* ThNH (#129), neutral N monovacancy: r²SCAN vacancy-induced Δμ_tot 0.00 Bohr magnetons
* Hg3IrBr9 (P-3), neutral Hg vacancy: r2SCAN+rVV10 vacancy-induced Δμ_tot 2 Bohr magnetons